Calculated properties

According to HSE06 on r²SCAN geometries, SnO2 (tetragonal, P42/mnm) with 4.17% V occupancy of the Sn site (1.1×10²¹ cm⁻³) (neutral dopants on a regular lattice, r2SCAN cell of the dopant-free crystal, SOC off) (remark: not checked against measurements) has a lowest min.-spin V d-level centroid in the CB, E − E_VBM of 4.35 eV, a bottom edge of the lowest V d level (minority spin) in the CB relative to the VBM of 4.20 eV, an E_top(lowest minority-spin V d, CB) − E_VBM of 4.47 eV, a lowest minority-spin CB V d level occupation of 0.0 % and a percentage of the lowest minority-spin V d level in the conduction band residing on V of 85 %.